Task: estimate the AM05 result for Hf₄FeNi [#123].
Answer: enthalpy of formation -0.2 eV atom⁻¹

Task: estimate the LDA result for ordered CsYMg₀.₅Zn₀.₅Se₃ [#38] (remark: doubtful: it includes the strain energy of another functional's geometry).
Answer: enthalpy of formation -1.5 eV atom⁻¹

Q: What does r2SCAN give for HfV2Si6 [C222]?
A: The enthalpy of formation is -0.4 eV atom⁻¹.

Task: estimate the revTPSS result for SrPd₄Ag [#216].
Answer: enthalpy of formation -0.3 eV atom⁻¹

Q: What does r2SCAN give for MgCd3Zn3Te7 [R3m]?
A: The enthalpy of formation is -0.6 eV atom⁻¹.

Q: What does PBEsol give for ordered AgIn₀.₅Ga₀.₅Se₂ [#121]?
A: The enthalpy of formation is -0.4 eV atom⁻¹.

Q: What does RPA@r2SCAN give for TiW₂ [#227]?
A: The enthalpy of formation is 0.1 eV atom⁻¹.

Q: What does rSCAN give for SnGe₃Si₈ [#156] (remark: doubtful: it includes the strain energy of another functional's geometry)?
A: The enthalpy of formation is 0.1 eV atom⁻¹.

Task: estimate the optB88-vdW result for Mg₃SnSe₄ [#65].
Answer: enthalpy of formation -1.1 eV atom⁻¹

Task: estimate the PET-OMat-S (machine-learned potential) result for YPt3Ga4 [P4/mmm].
Answer: enthalpy of formation -0.8 eV atom⁻¹

Q: What does LDA give for LaIr₃Cu₂ [#191] (remark: doubtful: it includes the strain energy of another functional's geometry)?
A: The enthalpy of formation is -0.3 eV atom⁻¹.

Q: What does HSE06 give for ordered MgAgGaSe₀.₅S₂.₅ [#1]?
A: The enthalpy of formation is -0.9 eV atom⁻¹.

Task: estimate the r2SCAN result for HfPdNiGa [F-43m].
Answer: enthalpy of formation -0.6 eV atom⁻¹

Q: What does r2SCAN give for RbHI2 [I4/mcm]?
A: The enthalpy of formation is -1.0 eV atom⁻¹.

Task: estimate the SG4 result for Sn5SiC2 [R3m].
Answer: enthalpy of formation 0.6 eV atom⁻¹

Q: What does r2SCAN give for Li₂CS₃ [#11] (remark: doubtful: it includes the strain energy of another functional's geometry)?
A: The enthalpy of formation is -0.6 eV atom⁻¹.

Q: What does r2SCAN give for ordered Ta₀.₅Nb₀.₅AsO₅ [#38]?
A: The enthalpy of formation is -2.0 eV atom⁻¹.

Q: What does LDA give for Mo₃SnS₇Te [#156]?
A: The enthalpy of formation is -0.7 eV atom⁻¹.

Task: estimate the PET-MAD-S 1.6 (machine-learned potential) result for Pb₄CdS₃Se₂ [#107].
Answer: enthalpy of formation -0.7 eV atom⁻¹

Task: estimate the r2SCAN+D3(BJ)-ATM result for CuAu-ordered CuAlSe₂.
Answer: enthalpy of formation -0.6 eV atom⁻¹

Q: What does r2SCAN give for MgBePH [#156]?
A: The enthalpy of formation is -0.4 eV atom⁻¹.

Q: What does PET-OMat-S (machine-learned potential) give for SnPb3STe3 [Pmm2]?
A: The enthalpy of formation is -0.4 eV atom⁻¹.

Q: What does PBEsol+D3 give for K₂Li₄BiAs [#25]?
A: The enthalpy of formation is -0.6 eV atom⁻¹.

Q: What does r2SCAN give for TaPt [R-3m]?
A: The enthalpy of formation is -0.4 eV atom⁻¹.